First-principles data

compound	space group	system	method	remark	result
Mg6In2N	P4/mmm	-	DFT-HSE06	-	density of states within about 0.4 eV of the Fermi energy 0.270 states/eV per atom
In2Te5	C2/m	atomically thin sheet, 4L	HSE06+D3	-	E_vac − E_CBM 3.9 eV
Y4Zn3Al	Pmmm	Ca substitutional on Y (next to 2 Al and 6 Zn), sublattice concentration 1/16	HSE12s	-	density of states within about 0.4 eV of the Fermi energy 0.596 states/eV per atom
Ca2Rh3Zn	R-3m	neutral Rh vacancy, 24-atom cell	HSE12s	-	density of states within about 0.4 eV of the Fermi energy 0.385 states/eV per atom
YHBrI	R3m	-	rev-vdW-DF2	-	atomic volume 24 Å³/atom
Zr2TiC3	I4/mmm	neutral Zr vacancy, 30-atom supercell, referenced to the pure elements	DFT-HSE06	doubtful: it includes the strain energy of another functional's geometry	formation energy E_f 10.4 eV
Ta3W2Ru	P4/mmm	-	HISS+SOC	-	calculated bandgap energy 0.0 eV
ZrTa2SiC4	P3m1	Y substitutional on Zr, sublattice concentration 1/4	DFT-HSE06	-	substitution energy E_sub 0.7 eV